DFT results

Calculations on AgRhNpO6 (silver rhodium neptunium oxide) [P-31c] with r2SCAN meta-GGA yield a density of states at the Fermi level with spin-orbit coupling of 0.41 per eV per atom.
Calculations on BaSb (barium antimonide) [P-6m2] with r2SCAN+rVV10 yield a calculated smallest same-k valence-to-conduction gap with SOC of 0.99 eV.
Calculations on Ac2MgFeO6 (actinium magnesium iron oxide) [C2/m] with r2SCAN+U yield a Fe 3d electron count per atom (filled states) of 5.6, an occupied Fe 3d band centre relative to the VBM of -5.95 eV, an Ac 6d electron count per atom (filled states) of 1.1, an occupied Ac 6d band centre relative to the VBM of -3.06 eV, an Ac 5f electron count per atom (filled states) of 0.4 and an occupied Ac 5f band centre relative to the VBM of -2.70 eV.
Calculations on PbCoBr4 (lead cobalt bromide) [Cmcm] with HSE06 hybrid DFT yield a calculated minimum direct band gap of 3.38 eV and a calculated band-gap energy (incl. SOC) of 3.13 eV.
With r2SCAN meta-GGA, we obtain for MgZrPt2Zn2 [P-3m1] a plasma frequency of 5.63 eV, a root-mean-square Fermi velocity of 6.19 ×10⁵ m/s, an electrical resistivity times electron MFP of 10.4 ×10⁻¹⁶ Ω m², a smallest intraband plasma frequency of 4.83 eV, a ħω_p (max) of 5.98 eV and an electrical resistivity times electron mean free path (ρ·λ) for transport along the best axis of 9.68 ×10⁻¹⁶ Ω m².
Calculations on RbMnMo2O8 (rubidium manganese molybdenum oxide) [C2/m] with r2SCAN+U yield a heat of formation of -2.04 eV/atom.
With r2SCAN meta-GGA, we obtain for Ca2PdPt3As4 [P-4m2] a principal component of the electric field gradient at the calcium site of -0.24 ×10²¹ V/m², an EFG asymmetry (Ca) of 0.72, a Ca NQCC (absolute value) of 0.240 MHz and a highest Ca NQR frequency of 0.049 MHz.
Calculations on LiTl4Ni4O12 (lithium thallium nickel oxide) [P1] with r2SCAN+U yield a saturation magnetisation μ_0M_s of 0.26 T.
Calculations on BaPdSb (barium palladium antimonide) [I4_1md] with r2SCAN+rVV10 yield an ε_2^inter(3 eV) of 6.3 and an ε_2^inter(5 eV) of 5.8.
With r2SCAN+rVV10, we obtain for KHgAs (potassium mercury arsenide) [P6_3/mmc] a DOS at the Fermi level of 0.032 per eV per atom.
With HSE06 hybrid DFT, we obtain for Cl2Cs3F6W [C2/m] a calculated minimum direct band gap of 2.23 eV.
Calculations on K2Pa2NpSe6 (potassium protactinium neptunium selenide) [C2/m] with r2SCAN+rVV10 yield an effective mass of electrons along the crystallographic b axis of 0.94 m₀, an electron effective mass m_e* at 5° to [10−1] of 1.3 m₀ and an effective mass of electrons in the [101] direction of 1.9 m₀.